{"compound": "Hg2SeS", "space_group": "P-4m2", "system": "1 + 1 superlattice", "method": "DFT (PBEsol)", "density [g/cm³]": 7.809, "mean distance to the nearest neighbour [Å]": 2.585, "lattice constant a [Å]": 4.253, "lattice constant c [Å]": 6.021, "mean distance from Se to its 4 nearest neighbours [Å]": 2.649, "mean distance from S to its 4 nearest neighbours [Å]": 2.563}
{"compound": "BaLiAgGa", "space_group": "P2/m, No. 10", "system": "1 + 1 superlattice", "method": "DFT (r2SCAN)", "density [g/cm³]": 5.062, "mean distance to the nearest neighbour [Å]": 2.819, "lattice constant a [Å]": 6.282, "lattice constant b [Å]": 4.571, "lattice constant c [Å]": 7.943, "β of the conventional cell [°]": 112.2}
{"compound": "Hf2Ni8AgHg", "space_group": "Pmn21, No. 31", "system": "2 + 2 superlattice", "method": "DFT (r2SCAN)", "density [g/cm³]": 12.08, "mean distance to the nearest neighbour [Å]": 2.520, "lattice constant a [Å]": 4.799, "lattice constant b [Å]": 9.593, "lattice constant c [Å]": 6.777, "mean distance from Hg to its 16 nearest neighbours [Å]": 2.851}
{"compound": "SrCaRh2O2", "space_group": "P-4m2, No. 115", "system": "1 + 1 superlattice", "method": "DFT (r2SCAN)", "density [g/cm³]": 6.038, "mean distance to the nearest neighbour [Å]": 2.149, "lattice constant a [Å]": 3.885, "lattice constant c [Å]": 6.658, "mean distance from Ca to its 4 nearest neighbours [Å]": 2.488, "mean distance from Sr to its 4 nearest neighbours [Å]": 2.632}
{"compound": "ordered NbSe0.5S0.5", "space_group": "Pmm2, No. 25", "system": "3 + 3 superlattice", "method": "DFT (r2SCAN)", "density [g/cm³]": 7.363, "mean distance to the nearest neighbour [Å]": 2.561, "lattice constant a [Å]": 3.364, "lattice constant b [Å]": 3.395, "lattice constant c [Å]": 17.58, "mean distance from S to its 6 nearest neighbours [Å]": 2.543}
{"compound": "Ag3Pt", "space_group": "Pm-3m, No. 221", "method": "DFT (r2SCAN)", "density [g/cm³]": 12.92, "mean distance to the nearest neighbour [Å]": 2.867, "lattice constant a [Å]": 4.055, "mean distance from Ag to its 12 nearest neighbours [Å]": 2.867}
{"compound": "Zn2VSe2S2", "space_group": "C2, No. 5", "system": "1 + 1 superlattice", "method": "DFT (r2SCAN)", "density [g/cm³]": 4.231, "mean distance to the nearest neighbour [Å]": 2.295, "lattice constant a [Å]": 7.627, "lattice constant b [Å]": 10.70, "lattice constant c [Å]": 5.438, "β of the conventional cell [°]": 134.4}
{"compound": "Au2MnRhS4", "space_group": "P2, No. 3", "system": "1 + 1 superlattice", "method": "DFT (PBEsol)", "density [g/cm³]": 8.146, "mean distance to the nearest neighbour [Å]": 2.294, "lattice constant a [Å]": 5.963, "lattice constant b [Å]": 3.402, "lattice constant c [Å]": 6.896, "β of the conventional cell [°]": 97.70}
{"compound": "BaPdAgBi2", "space_group": "P4/nmm, No. 129", "method": "DFT (r2SCAN)", "density [g/cm³]": 9.193, "mean distance to the nearest neighbour [Å]": 2.994, "lattice constant a [Å]": 4.933, "lattice constant c [Å]": 11.43, "mean distance from Bi to its 4 nearest neighbours [Å]": 2.854}
{"compound": "Ru2Co2Cu2AlGa", "space_group": "P4mm, No. 99", "system": "2 + 2 superlattice", "method": "DFT (PBEsol)", "density [g/cm³]": 9.339, "mean distance to the nearest neighbour [Å]": 2.478, "lattice constant a [Å]": 2.920, "lattice constant c [Å]": 22.69, "mean distance from Al to its 14 nearest neighbours [Å]": 2.675, "mean distance from Ga to its 14 nearest neighbours [Å]": 2.675}
{"compound": "Cd4MgHgSe4Te2", "space_group": "Pmm2, No. 25", "system": "1 + 1 superlattice", "method": "hybrid DFT (HSE06)", "density [g/cm³]": 5.616, "mean distance to the nearest neighbour [Å]": 2.684, "lattice constant a [Å]": 4.437, "lattice constant b [Å]": 4.442, "lattice constant c [Å]": 18.69, "mean distance from Hg to its 4 nearest neighbours [Å]": 2.750}
{"compound": "PbSnTeSe", "space_group": "Pm, No. 6", "system": "1 + 1 superlattice", "method": "hybrid DFT (HSE06)", "density [g/cm³]": 6.807, "mean distance to the nearest neighbour [Å]": 2.909, "lattice constant a [Å]": 7.459, "lattice constant b [Å]": 4.331, "lattice constant c [Å]": 8.389, "β of the conventional cell [°]": 106.5}
{"compound": "ZrCuGeP", "space_group": "P4/nmm, No. 129", "method": "DFT (r2SCAN)", "density [g/cm³]": 6.834, "mean distance to the nearest neighbour [Å]": 2.534, "lattice constant a [Å]": 3.636, "lattice constant c [Å]": 9.499, "mean distance from Ge to its 8 nearest neighbours [Å]": 2.718}
{"compound": "Sc2Cu4Al3Ga3", "space_group": "P6/mmm, No. 191", "system": "2 + 2 superlattice", "method": "DFT (r2SCAN)", "density [g/cm³]": 5.679, "mean distance to the nearest neighbour [Å]": 2.576, "lattice constant a [Å]": 5.177, "lattice constant c [Å]": 15.98, "mean distance from Al to its 8 nearest neighbours [Å]": 2.541, "mean distance from Ga to its 8 nearest neighbours [Å]": 2.543}
{"compound": "AgPO2", "space_group": "Pm", "method": "HSE06+D3", "density [g/cm³]": 4.532, "mean distance to the nearest neighbour [Å]": 1.701, "lattice constant a [Å]": 4.941, "lattice constant b [Å]": 2.725, "lattice constant c [Å]": 5.140, "β of the conventional cell [°]": 115.3}
{"compound": "GdLuTi4Ir4", "space_group": "P4/nmm, No. 129", "system": "2 + 2 superlattice", "method": "DFT (PBEsol)", "density [g/cm³]": 11.49, "mean distance to the nearest neighbour [Å]": 2.653, "lattice constant a [Å]": 4.183, "lattice constant c [Å]": 21.35, "mean distance from Lu to its 16 nearest neighbours [Å]": 3.294, "mean distance from Gd to its 16 nearest neighbours [Å]": 3.316}